Computed values

monoclinic Rh3Lu2Ge5 in C2/c, no. 15 (no spin) was studied in r2SCAN meta-GGA, where its density equals 9.80 g/cm³, its cohesive energy equals 5.18 eV/atom and its states at Fermi level equals 0.44 per eV per atom. Within r2SCAN meta-GGA, Cu2Ga2Al in P-3m1 is found to have a density of 6.61 g/cm³, an energy above competing phases of 73 meV/atom, a cohesive energy of 3.49 eV/atom and a states at Fermi level of 0.32 per eV per atom. trigonal CdPbTeO6 in P312, no. 149 was studied in r²SCAN+rVV10, where its density equals 7.55 g/cm³, its energy above competing phases equals 27 meV/atom and its cohesive energy equals 3.83 eV/atom. Experimentally, MoB2 (R-3m) has a density of 7.12 g/cm³ (rhomb). Experimentally, MoB2 (phase not stated) has a cohesive energy of 446.1 kcal/mol, or 6.448 eV per atom (derived from the formation enthalpy). rhombohedral MoB2 was studied in r²SCAN+rVV10, where its density equals 7.16 g/cm³, its energy above competing phases equals -56 meV/atom, its cohesive energy equals 6.66 eV/atom and its states at Fermi level equals 0.30 per eV per atom.